Calculated properties

NbIrGe in Pnma, (1 1 2)-oriented surface / r²SCAN / surface energy per unit area 1.90 J m⁻²
NaMgScBr6 in Fdd2 / r2SCAN+rVV10 / ΔE$_{f}$ -1.82 eV atom⁻¹
rock-salt CaO in Fm-3m / a fit to the RPA's screening (on r2SCAN's bands) / range-separation parameter of the model dielectric function 1.44 Å⁻¹
Nb$_{2}$TcRhAs$_{2}$ in Pmc2$_{1}$ / r²SCAN / ΔE$_{f}$ -0.57 eV atom⁻¹
RbLiTl$_{2}$O$_{4}$ in R3m / r²SCAN / ρ 7.86 g/cm³ / signed distance to the hull of all other phases (positive above) 32 meV per atom / cohesive energy per atom 3.40 eV atom⁻¹
LuRu2P2 in I4/mmm / r²SCAN / magnetic moment 0.00 μB/atom
Y$_{10}$Mg$_{11}$In$_{12}$O$_{44}$ in P$\bar{1}$ / r²SCAN / average volume per atom 13.4 Å³/atom
K$_{7}$LiSc$_{8}$Cl$_{16}$F$_{16}$ in C2 / r²SCAN / ρ 2.38 g/cm³ / signed distance to the hull of all other phases (positive above) 13 meV per atom / cohesive energy per atom 4.74 eV atom⁻¹
Ti on nitride planes Al·Al·Al·Al·Al·Al·Al·Al on GaN at −2.4% strain, In in channel plane 3 / PBE (remark: planes in order from the GaN) / two-dimensional carrier density n$_{2D}$ 25.4 10¹²/cm² / average potential barrier height 1.74 eV / buckling of the flattest nitride plane 0.61 Å / depth of the channel electron gas 5.92 Å / subband spacing 1.18 eV
WSe2: monolayer WSe2 with 2 O and 1 H added, and 1 Se removed, structure e1ad35 / r²SCAN / E − E$_{start}$ 0.56 eV
L12 YAl$_{3}$ in Pm$\bar{3}$m, interstitial He atom / r²SCAN / He binding energy (one added atom) -2.24 eV / relaxation volume Ω$_{rel}$ of an interstitial helium atom 13.4 Å^3 / change in total magnetization of the cell upon insertion of one He atom 0.00 μ_B
V$_{5}$Ge$_{3}$ in I4/mcm / r²SCAN / ΔE$_{f}$ -0.42 eV atom⁻¹; vs measured: formation enthalpy -331.8 kJ/mol (tetragonal, 298 K)
Hf$_{2}$Bi in C2/m, (0 0 1)-oriented surface / r2SCAN+rVV10 / WF 3.80 eV
IrPt$_{3}$Al$_{4}$ in R3, spin-restricted / r²SCAN / ΔE$_{f}$ -1.03 eV atom⁻¹
BaLaRh$_{2}$Si$_{2}$ in P4mm / r2SCAN+rVV10 / magnetic moment 0.00 μB/atom
Li$_{2}$GeMoO$_{6}$ in R3 / r2SCAN+rVV10 / magnetic moment 0.00 μB/atom